compound & space group & case & theory & remark & result \\
\hline
(011) twin boundary containing interstitial N atoms in TiSi$_2$ (Strukturbericht C54) & - & 3.53 solute atoms per nm², with a the shortest axis and c the longest & r2SCAN & - & shortest N–Si interatomic distance 1.73 Å; shortest N–Ti interatomic distance 1.95 Å; Bader partial charge on the N solute -2.19 e; normal expansion relative to the clean grain boundary 0.18 Å \\
F-covered SiO$_2$(0001) (α-quartz, 9.7 F/nm²) & - & etch step (*O)SiF3 + FNO(g) → *ONO + SiF4(g) (FNO breaking the last Si-O back bond; once the site has reacted with 1 HF), 1.44 nm² cell & HSE06-D3(BJ)//r2SCAN+rVV10 with a CCSD(T) cluster correction & r2SCAN+rVV10 missed its lab check on barriers; a lower path may exist & activation energy from the adsorbed state 1.09 eV; ΔE‡ measured from the separated reactants 0.94 eV; transition-state energy relative to the adsorbed products 1.25 eV; overall activation energy (maximum energy rise from any state to any later state, desorption included) 1.09 eV \\
α-trisilicon tetranitride & - & H atom occupying a N lattice site, on the 2a site with 3 Si neighbours at a mean 1.73 Å & HSE06 & - & shortest H–Si separation, defect charge 0 1.43 Å; off-center displacement of H (charge state 0) 0.67 Å; shortest H–Si separation, defect charge -2 1.53 Å; off-center displacement of H (charge state -2) 1.17 Å; shortest H–Si separation, defect charge -4 1.51 Å; off-center displacement of H (charge state -4) 1.44 Å \\
gas-phase reaction Al(CH3)F2 → AlF + CH3F & - & - & transition-state theory on ωB97M(2)//PBE0-D3(BJ) with Lindemann falloff & the same calculation in ωB97M-V missed its lab check on main-group rates; the program warned about an electronic state & log10 k (s⁻¹) at 300 °C in 100 Pa N$_2$ -26.3 \\
gas-phase reaction SnH3(tBu) → SnH2 + isobutane & - & - & CCSD(T)//PBE0-D3(BJ) & not checked against measurements & enthalpy change of the reaction at 298 K 48.0 kJ mol⁻¹ \\
gas-phase reaction SiH3(OMe) → SiH2(OMe) + H & - & - & ωB97M(2)//PBE0-D3(BJ) & - & DH_298 (bond dissociation enthalpy) 388.5 kJ mol⁻¹ \\
clean Ru(0001) surface & - & isopropanol adsorbed, 1.01 nm² cell & r2SCAN+rVV10 & - & closest O···Ru contact, O of the molecule to Ru of the surface 2.24 Å; net charge of the adsorbed molecule by Bader charge analysis 0.02 e \\
wurtzite zinc monoxide & P6$_3$mc, No. 186 & Na atom occupying a Zn lattice site, with the pure elements as reservoirs & r2SCAN with HSE06 band edges & not checked against measurements & defect formation energy at mid-gap 1.54 eV; q minimizing the formation energy E$_f$(q) at E$_F$ = E$_g$/2 above the VBM -1 e \\
cubic zinc monosulfide & - & S-site vacancy neighboring interstitial H, in its lowest form at each charge & r2SCAN & not checked against measurements & algebraically smallest eigenvalue of P$_{ij}$, the elastic dipole tensor, in the -1 charge state with E$_F$ at the valence-band edge (positive if the crystal expands) -8.6 eV; intermediate principal value of the force dipole tensor (elastic dipole, positive for dilation of the crystal) in the -1 charge state, E$_F$ at the valence band top -8.2 eV; most positive principal value of the elastic dipole tensor for charge state -1, Fermi level pinned at the VBM (positive for an expansive defect) -1.5 eV \\
one Ag adatom on free-standing graphene containing a V3 triple vacancy & - & - & RPBE on r2SCAN+rVV10 geometries & not checked against measurements; a trap on the path costs more to leave; leaving the opening costs more & cross-layer diffusion barrier starting at the landing site 0.10 eV \\
protolytic ligand substitution of TaCl$_5$(g) with (CH$_3$)$_3$CNH$_2$(g) that produces Ta((CH$_3$)$_3$CNH)Cl$_4$(g) and releases HCl(g) & - & - & transition-state theory with Eckart tunneling on r2SCAN-D4//ωB97X-D3(BJ) & the same calculation in ωB97M-V missed its lab check on rates & base-10 logarithm of the limiting high-pressure rate constant k$_∞$ in cm³ molecule⁻¹ s⁻¹ at 100 °C -19.3; base-10 logarithm of the limiting high-pressure rate constant k$_∞$ in cm³ molecule⁻¹ s⁻¹ at 200 °C -18.4; base-10 logarithm of the limiting high-pressure rate constant k$_∞$ in cm³ molecule⁻¹ s⁻¹ at 300 °C -17.8; base-10 logarithm of the limiting high-pressure rate constant k$_∞$ in cm³ molecule⁻¹ s⁻¹ at 400 °C -17.3 \\
4H-carborundum & P6$_3$mc, No. 186 & Co atom occupying a Si lattice site, 4H polytype, charge -1, spin 2, on the hexagonal site of Si, about Cs symmetry, nucleus: Si with 4 C at 1.85 to 1.90 Å, 3.07 Å from the atom with the most spin, mean of 3 alike & PBEsol on HSE06 geometries & the ground state is unsure; not a gapped ground state in this method; the isotropic part lacks core polarization & ²⁹Si a$_{iso}$ -5.08 MHz; axial component b of the ²⁹Si hyperfine tensor (A∥ = a + 2b) -0.69 MHz \\
MeSO3H adsorbed on Si(100)-(2×1), with one H on each dimer atom & - & coverage 0.85 per nm², intact & r2SCAN+rVV10 & not checked against measurements & adsorption energy (negative if bound) -0.42 eV \\
substitutional Y on the Ti site in amorphous Ti$_{42}$C$_{17}$N$_{41}$ & - & mean over sites & RPBE on r2SCAN geometries & not checked against measurements; a learned potential made the glass; some hops differ from the host atom's; sites were chosen for an easy hop of the host's atom & E$_{bind}$ to an adjacent Ti vacancy (> 0 for attraction) 0.87 eV \\
the gas-phase reaction HfCpCl3 + Si(OH)2(OSiH3)2 → Hf(OSi(OH)(OSiH3)2)CpCl2 + HCl & - & second reactant: a molecular model of a geminal silanol; surface modeled: silica & PBE0-D3(BJ)//ωB97X-D3(BJ) & not checked against measurements & ΔH of reaction at 298 K -5.6 kJ mol⁻¹ \\
monoclinic HfO$_2$(001) after fluorination, with 7.6 F atoms/nm² in bridge sites & - & surface Hf atom (bonded to 4 O and 2 F, and to Cl of the adsorbate; 1.0 Å below the adsorbate-free surface's top heavy atom) beside intact adsorbed MoO2Cl2, coverage 0.95 per nm² & PBEsol ΔSCF on r2SCAN+rVV10 geometries & its lab check passed, but had no case like this; one of several forms of this termination; the surface is metastable, as it has a lower form; partly dissociated, with a bond stretched by over 18%; less sure for a transition metal in a compound & binding energy offset of the hafnium 4f7/2 photoemission peak from the substrate's own peak 0.57 eV \\
beta-Ga2O3 & C2/m & Ce on Ga's site, on the 4i site with 6 O neighbours at a mean 2.00 Å & HSE06 & not checked against measurements & 300 K emission peak width (FWHM) for capture of a VBM hole by the 0 charge state 0.70 eV \\
gaseous SiF2(NHMe) & - & name: difluoro(methylamido)silicon & ωB97M-V//ωB97X-D3(BJ) & - & Si 3s character of the orbital vacated on vertical ionization 31 %; Si 3p character of the orbital vacated on vertical ionization 27 %; N 2p character of the orbital vacated on vertical ionization 20 %; F 2p character of the orbital vacated on vertical ionization 11 %; fraction of the orbital vacated by vertical ionization not spanned by the occupied free-atom shells 6 %; r$_{rms}$ (ionized orbital, vertical ionization) 1.7 Å \\
amorphous multicomponent oxide with In, Ga and Zn cations in a mole ratio of 1:3:2 & - & Ga atom (bonded to 5 O; 3.17 Å from the defect) at an O vacancy holding one H (charge -1; as H on metal; the missing O was bonded to 3 Ga; nearest metals Ga at 1.6 Å, Ga at 1.8 Å, Ga at 2.1 Å, Ga at 3.4 Å and Ga at 3.6 Å) & LAK on r2SCAN geometries & such values missed their lab check; a learned potential made the glass; metals trap two of the electrons, and in HSE06 such forms are almost never as stable as charge +1 & ⁷¹Ga QCC (C_Q) -24.9 MHz \\
one F atom on ML h-BN (freestanding, no defects) & - & - & HSE06-D3(BJ) on r2SCAN+rVV10 geometries & r2SCAN+rVV10 missed the one such barrier measured; bonds of the sheet break open; partly strain, at r2SCAN+rVV10's lattice constant & energy at the permeation saddle point (free-atom limit taken as zero) 4.11 eV; energy relative to ½ F2 (at the transition state for passing through) 4.87 eV \\
zinc-blende gallium monoarsenide & F$\bar{4}$3m, No. 216 & P atom occupying a Ga lattice site, charge +2, atom: Ga with 4 As at 2.43 to 2.53 Å, 4.0 Å from the defect & r2SCAN ΔSCF & such values missed their lab check, which had only other elements; one k-point can split like atoms by about 0.3 eV & Ga 2p core-electron binding energy shift (ΔCEBE) relative to the pristine lattice 0.52 eV; Ga 2p BE shift due to initial-state effects, relative to the perfect lattice 0.54 eV; final-state relaxation contribution to the Ga 2p BE shift from the perfect-lattice value -0.02 eV \\
bilayer of a-HfO$_2$ on top of a-InGa$_3$Zn$_2$O$_8$ & - & In atom (bonded to 3 O at 2.04 to 2.13 Å and 1 N at 2.31 Å; bonded to the added N; 5.9 Å into the amorphous InGa3Zn2O8 from the interface) at an O vacancy with added N (charge +1; 6.7 Å into the amorphous InGa3Zn2O8 from the interface) in a stack & r2SCAN ΔSCF on HSE06 geometries & atoms' shifts narrowly missed their lab check; one small model of the interface; includes a wider rearrangement of the stack & In 3d binding energy shift relative to the average inside the defect-free amorphous InGa$_3$Zn$_2$O$_8$ 0.28 eV \\
TiO$_2$ (anatase, 8 f.u.) with Ti partially replaced by 1 Lu and 1 Ta & - & lowest arrangement found, stress-free, space group P2 & PBEsol & not checked against measurements; 4f levels left out & calculated E$_g$ 2.13 eV \\
oxygen atom adsorbed on the Si termination of CoSi$_2$(111) & - & 2.0 O atoms/nm², most stable site & RPBE on rescaled rev-vdW-DF2 geometries & the same calculation in rev-vdW-DF2 missed its lab check on pure metals; the thin clean slab is slightly more stable with its upper planes slid & O adsorption energy E$_{ads}$ referenced to gas-phase H$_2$O minus H$_2$ (negative values are exothermic) 0.16 eV \\